Relaxed structures from a DFT study of Ca on Al's site in Al2O3 (R-3c)

They can include metastable forms, forms that only their symmetry keeps from distorting, and reference structures, such as a clean host or a free molecule. Many lattices were held, and may come from another functional. Learned potentials proposed many of the starting structures, and made any amorphous part.

A supercell with the defect (75 Al, 1 Ca and 114 O atoms, charge +2, net moment 1 μB), relaxed in HSE06:
190
Lattice="4.7596 10.9917 -4.3321 7.1393 -9.6178 -4.3321 -11.8989 -1.374 -4.3321" pbc="T T T"
Al -0.028 -0.03 -11.172
Al -0.107 -2.817 -10.638
Al -2.429 1.379 -10.643
Al 2.376 1.501 -10.638
O -0.973 -4.151 -9.75
O 1.501 -3.26 -9.8
O -3.116 -2.859 -9.752
O -0.707 -1.275 -9.755
O 4.451 -1.194 -9.799
O -3.282 0.004 -9.756
O 1.189 0.329 -9.799
O 4.011 1.25 -9.756
O -3.127 -5.394 -9.749
O 6.24 -0.029 -9.673
O -0.715 1.296 -9.672
O -3.09 2.853 -9.749
O 1.651 2.918 -9.75
O -0.915 4.127 -9.74
O -3.11 5.392 -9.721
Ca 2.38 -1.375 -9.202
Al -4.769 -5.5 -8.903
Al -0.072 -5.491 -8.853
Al -2.38 -1.382 -8.906
Al 7.171 -1.439 -8.854
Al -4.756 2.742 -8.933
Al 0.041 2.807 -8.854
Al 4.754 2.752 -8.905
Al -2.346 6.89 -8.941
Al -4.759 8.244 -8.463
Al -4.775 -8.226 -8.443
Al -2.408 -4.109 -8.42
Al -4.765 -0.004 -8.418
Al 9.507 -0.019 -8.438
Al -2.357 4.12 -8.438
Al 2.406 4.14 -8.42
Al 2.4 -4.154 -8.31
Al -0.037 -0.002 -8.31
Al 4.777 0.033 -8.31
O -3.861 -9.603 -7.634
O -6.413 -8.37 -7.573
O -1.664 -8.334 -7.591
O -4.037 -6.752 -7.584
O 0.721 -6.754 -7.58
O -6.218 -5.495 -7.571
O -1.473 -5.478 -7.574
O 3.31 -5.525 -7.572
O -4.039 -4.228 -7.585
O 5.49 -4.246 -7.581
O 7.861 -2.66 -7.575
O -6.415 -2.63 -7.577
O -1.662 -2.632 -7.581
O -3.839 -1.371 -7.586
O 10.43 -1.397 -7.591
O -6.411 -0.104 -7.57
O -1.679 -0.104 -7.572
O 7.868 -0.121 -7.58
O -4.022 1.485 -7.59
O 5.51 1.507 -7.572
O 10.235 1.48 -7.585
O 8.058 2.74 -7.59
O -6.203 2.752 -7.574
O -1.449 2.752 -7.58
O 3.312 2.754 -7.581
O -4.02 4.001 -7.585
O 0.753 4.015 -7.575
O 5.493 4.01 -7.586
O -6.411 5.579 -7.635
O -1.625 5.607 -7.591
O 3.118 5.612 -7.584
O 0.932 6.872 -7.584
O -1.625 8.144 -7.635
O 0.714 -4.241 -7.547
O 3.125 -2.702 -7.521
O 0.858 -1.356 -7.521
O 5.696 -1.383 -7.548
O 3.157 -0.066 -7.521
O 0.73 1.502 -7.548
O -3.83 6.928 -7.512
O -6.363 8.097 -7.512
O -4.084 9.706 -7.512
Al -4.763 -2.742 -6.75
Al -4.719 5.486 -6.841
Al 4.768 5.496 -6.75
Al -2.39 9.657 -6.84
Al -7.13 -6.865 -6.745
Al 2.371 -6.872 -6.728
Al -2.394 -6.822 -6.736
Al 4.761 -2.767 -6.711
Al 9.484 -2.785 -6.736
Al -0.016 -2.74 -6.711
Al -7.147 1.379 -6.746
Al -2.376 1.382 -6.728
Al 2.395 1.384 -6.711
Al 7.146 1.367 -6.728
Al 0.05 5.483 -6.736
Al 2.41 -9.577 -6.311
Al -4.757 -5.487 -6.263
Al -7.138 -1.366 -6.266
Al 2.38 -1.375 -6.304
Al -9.527 2.745 -6.263
Al -4.739 2.701 -6.311
Al -2.266 6.81 -6.306
Al 2.387 6.863 -6.263
Al 7.146 6.865 -6.265
Al 0.004 -5.482 -6.228
Al 4.763 -5.505 -6.25
Al -2.388 -1.373 -6.25
Al 7.126 -1.378 -6.228
Al 0.011 2.737 -6.228
Al 4.766 2.754 -6.25
O 4.016 -9.742 -5.417
O 1.645 -8.151 -5.424
O 6.398 -8.138 -5.424
O -0.917 -6.864 -5.419
O 3.83 -6.88 -5.415
O -3.106 -5.587 -5.418
O 1.658 -5.614 -5.409
O 6.404 -5.616 -5.411
O -5.477 -4.004 -5.432
O -0.733 -4.006 -5.402
O 4.042 -4.031 -5.392
O 6.215 -2.755 -5.402
O -8.064 -2.739 -5.403
O -3.304 -2.738 -5.411
O 1.453 -2.744 -5.404
O -10.254 -1.493 -5.403
O -5.486 -1.472 -5.424
O -0.751 -1.485 -5.392
O 4.03 -1.493 -5.404
O -7.874 0.106 -5.389
O -3.113 0.123 -5.415
O 1.658 0.114 -5.404
O 6.413 0.12 -5.409
O -10.453 1.38 -5.432
O -5.684 1.392 -5.417
O -0.93 1.371 -5.409
O 3.85 1.393 -5.392
O -7.876 2.639 -5.408
O 1.658 2.637 -5.402
O 6.423 2.634 -5.415
O -3.121 2.65 -5.424
O -0.725 4.226 -5.42
O 4.041 4.23 -5.411
O -3.302 5.519 -5.424
O 1.476 5.483 -5.418
O 6.228 5.486 -5.424
O -0.678 6.728 -5.418
O 4.032 6.744 -5.432
O 1.653 8.346 -5.408
O 6.421 8.353 -5.403
O 3.846 9.614 -5.389
O -5.524 4.225 -5.338
Al 4.753 -8.244 -4.6
Al -2.378 -4.112 -4.571
Al 2.383 -4.112 -4.573
Al -9.552 0.018 -4.609
Al -4.756 0.005 -4.601
Al 0.008 -0.008 -4.573
Al 4.749 -0.003 -4.573
Al -2.373 4.124 -4.573
Al 2.388 4.115 -4.571
Al 4.761 8.205 -4.609
Al 2.38 -6.863 -4.086
Al -4.735 -2.744 -4.111
Al 0.004 -2.747 -4.084
Al 4.757 -2.746 -4.085
Al -7.149 1.394 -4.106
Al -2.373 1.37 -4.086
Al 2.379 1.37 -4.084
Al 0.003 5.464 -4.088
Al 4.752 5.473 -4.112
O -6.214 0.014 -3.254
O -4.035 1.269 -3.258
O -1.653 2.855 -3.254
O 0.922 4.111 -3.252
O 3.106 5.374 -3.252
O 3.117 -5.388 -3.238
O 0.931 -4.121 -3.245
O -1.649 -2.859 -3.239
O 3.113 -2.863 -3.235
O -4.041 -1.254 -3.241
O 0.725 -1.265 -3.236
O -1.465 -0.005 -3.238
O 3.303 0.005 -3.236
O 0.726 1.254 -3.245
O 3.109 2.857 -3.239
Al -2.38 -1.384 -2.413
Al 2.38 -1.374 -2.428
Al -0.003 2.741 -2.418
Al -0.007 -0.003 -1.933
